At the r2SCAN+rVV10 level, the band of the bend of CH bonded to two C and Hf (mixed with the C-C stretch of CH bonded to two C and Hf; the 3rd highest in wavenumber of 6 such; 2 modes per cell) at the reacting site before the step O-H* + (O)2Hf(C5H5)(NMe2)* → (O)3Hf(C5H5)* + HNMe2 (earlier: HfCp(NMe2)3 binds at O-H and loses NMe2 as HNMe2, then the grafted group loses NMe2 as HNMe2 to another O-H) on a-SiO2 surface at a coverage of 4.1 OH/nm² (cell area 1.5 nm²) (remark: one small patch, and a learned potential made the glass) shows an assigned motion's contribution to the vibrational band of 78 %.
At the r2SCAN+rVV10 level, the band of the symmetric Si-Cl stretch of Cl bonded to Si (mixed with the Si-Si stretch of SiH bonded to two Cl and Si; one mode per cell) at the reacting site after the step SiH2Cl2(g) → SiHCl2* + H* (at the two atoms of one dimer (bare Si and bare Si)) on adsorbate-free Si(001)-(2x1) (cell area 2.4 nm²) (remark: the product may have lower forms) shows an assigned motion's contribution to the vibrational band of 59 %.
At the r2SCAN+rVV10 level, the band of the bend of CH bonded to two C and Pt (mixed with the C-C stretch of CH bonded to two C and Pt; the highest in wavenumber of 7 such; one mode per cell) at the reacting site after the step Pt(MeCp)Me3 → Pt(MeCp)Me2* + Me* on p(2×2)-O on Ru(0001) at a quarter monolayer in hcp hollows (cell area 1.0 nm²) (remark: the product may have lower forms) shows an assigned motion's contribution to the vibrational band of 49 %.
At the r2SCAN+rVV10 level, the band of the Al-O stretch of OH bonded to two Al (one mode per cell) at the reacting site after the step O-H* + O-SiMe2(NMe2)* → (O)2SiMe2* + HNMe2 (earlier: SiMe2(NMe2)2 binds at O-H and loses NMe2 as HNMe2) on hydroxylated α-Al2O3(0001), with 15.3 bridging OH per nm² (1.4 nm² cell) (remark: the product may have lower forms; less sure, as it couples to atoms that were held) shows an assigned motion's contribution to the vibrational band of 79 %.
At the r2SCAN+rVV10 level, the band of the in-plane vibration of H bonded to three Mo (mixed with the up-and-down vibration of H bonded to three Mo; the higher in wavenumber of 2 such; one mode per cell) at the reacting site after the step aniline → NHPh* + H* (aniline dissociates at a bond to H) on pristine Mo(110) slab (cell area 1.1 nm²) (remark: the product may have lower forms) shows an assigned motion's contribution to the vibrational band of 67 %.
According to r2SCAN+rVV10, the band of the rock of CH3 bonded to N (mixed with the rock of CH3 bonded to C; the 3rd highest in wavenumber of 3 such; 2 modes per cell) at the reacting site after the step Hf(NEtMe)4 → Hf(NEtMe)3* + NEtMe* on pristine (0001) face of beta-Si3N4 (cell area 1.5 nm²) (remark: the product may have lower forms) has an assigned motion's contribution to the vibrational band of 37 %.
According to r2SCAN+rVV10, the band of the Hf-O stretch of O bonded to Hf and Mo (mixed with the skeletal bend at Mo bonded to four F and three O; symmetric Mo-F stretch of F bonded to Hf and Mo; one mode per cell) at the reacting site after the step O-MoF5* + H2O → O-MoF4(OH)* + HF (earlier: MoF6 binds at O-H and loses F as HF) on hydroxylated monoclinic HfO2(-111) slab carrying 2.3 bridging and 2.3 terminal OH groups per square nanometer (cell area 1.3 nm²) (remark: other bonds also changed, which the equation doesn't show; the product may have lower forms; less sure, as it couples to atoms that were held) has an assigned motion's contribution to the vibrational band of 21 %.
At the r2SCAN+rVV10 level, the band of the antisymmetric deformation of CH3 bonded to Ir (mixed with the umbrella of CH3 bonded to N; antisymmetric deformation of CH3 bonded to Si; 2 modes per cell) at the reacting site after the step SiMe3* → SiMe2* + Me* (earlier: SiMe3(NMe2) dissociates at its bond to NMe2) on pristine Ir(111) slab (cell area 1.0 nm²) (remark: the product may have lower forms) shows an assigned motion's contribution to the vibrational band of 59 %.
According to r2SCAN+rVV10, the band of the bend of NH bonded to C and two W (mixed with the bend of CH bonded to two C and W; the higher in wavenumber of 2 such; 2 modes per cell) at the reacting site after the step aniline → NHPh* + H* (aniline dissociates at a bond to H) on bare W(110) (1.1 nm² cell) (remark: the product may have lower forms) has an assigned motion's contribution to the vibrational band of 48 %.
At the r2SCAN+rVV10 level, the band of the torsion of CH3 bonded to N (mixed with the skeletal bend at N bonded to two C and In; skeletal bend at In bonded to N and three P; one mode per cell) at the reacting site after the step SiMe3(NMe2) → SiMe3* + NMe2* on bare (110) facet of InP (cell area 1.5 nm²) (remark: the product may have lower forms) shows an assigned motion's contribution to the vibrational band of 45 %.
At the r2SCAN+rVV10 level, the band of the wag of CH2 bonded to C and N (3 modes per cell) at the reacting site after the step Si-H* + Hf(NEtMe)4 → Si-Hf(NEtMe)3* + HNEtMe on hydrogen-covered (100) face of Si0.5Ge0.5 (2×1 phase, one H bound to each dimer atom) (cell area 1.2 nm²) (remark: one random arrangement of the alloy; the product may have lower forms) shows an assigned motion's contribution to the vibrational band of 70 %.
According to r2SCAN+rVV10, the band of the twist of CH2 bonded to C and N (mixed with the rock of CH3 bonded to C; the lower in wavenumber of 2 such; one mode per cell) at the reacting site before the step O-SiH2(NEt2)* + H2O → O-SiH2(OH)* + HNEt2 (earlier: SiH2(NEt2)2 binds at O-H and loses NEt2 as HNEt2) on a-InGaZnO4 surface at a coverage of 6.9 OH/nm² (cell area 1.2 nm²) (remark: one small patch, and a learned potential made the glass) has an assigned motion's contribution to the vibrational band of 78 %.